Q: What does GGA-PBE give for a neutral barium monovacancy (VBa) in barium stannate (Cmmm) (30-atom supercell at -1.2% (110) epitaxial strain) (remark: doubtful: the moment doesn't fit the electron count, so bands are partly filled on this k-mesh)?
A: The net spin magnetization integrated over the cell is 1.34 μB and the maximum local spin moment is 0.096 μB.

Q: What does GGA-PBEsol give for Pb2SeTe(11-20) surface (R-3m) (d_slab = 6.7 Å)?
A: The workfunction is 4.45 eV.

Task: estimate the AM05 result for zirconium nitride fluoride(110) surface (F-43m) (d_slab = 5.5 Å).
Answer: conduction band minimum below the vacuum level 2.16 eV

Q: What does r²SCAN give for a neutral antimony monovacancy (VSb) (site 1 of 3) in a sheet of Sb3GaSe4Te2 (cell size N_atoms = 20)?
A: The height difference Δz between the highest and lowest atoms is 6.641 angstrom, the avg. 1NN radial relaxation around the defect (+ outward, − inward) is -0.021 angstrom and the displacement d_max of the most displaced host atom is 0.257 angstrom.

Q: What does SevenNet-0+D3(BJ) (machine-learned potential) give for a neutral native oxygen interstitial (O_i) in silica (P6322) (supercell size: 36 atoms, chemical potential limit: O-rich) (remark: doubtful: the cell's symmetry or starting geometry may have kept it from a lower structure)?
A: The defect formation energy is 2.80 eV.

Q: What does PBE+D3 give for F substituting for O in cubic Ag2O (Pn-3m) (1 in 8) (remark: doubtful: it includes the strain energy of another functional's geometry)?
A: The energy of substitution is -0.44 eV.

Task: estimate the LDA result for In2AlN3(100) surface (Cmc21) (d_slab = 15.3 Å) (remark: doubtful: it includes the strain energy of another functional's geometry).
Answer: specific surface energy 1.77 J/m2

Q: What does PBE+D3(BJ) give for a free-standing 2D crystal of Sb2SeTe2 (R3m) (3-layer slab) (remark: doubtful)?
A: The conduction band minimum below the vacuum level is 5.11 eV.

Q: What does r²SCAN give for the neutral oxygen interstitial (O_i) in Ga3Al2PAs4 (Cm) (30 atoms per supercell, pure elements as reference)?
A: The defect formation energy is -2.34 eV.

Q: What does GGA-PBEsol give for rock-salt zirconium nitride?
A: The density of electronic states g(E) within roughly 0.2 eV on either side of the Fermi level is 0.329 states/eV per atom and the average band velocity magnitude at EF is 10.30 10⁵ m/s.

Task: estimate the GGA-PBE result for neutral mercury on the magnesium site (HgMg) (8-fold site) in Mg5Hg3 (P63/mcm) (supercell size: 32 atoms, chemical potential limit: Hg-rich).
Answer: defect formation energy 0.11 eV

Task: estimate the rev-vdW-DF2 result for lithium at the germanium position (LiGe) in GeBi2Se4 (R3m) (1-in-4 replacement) (remark: doubtful).
Answer: energy of substitution -1.09 eV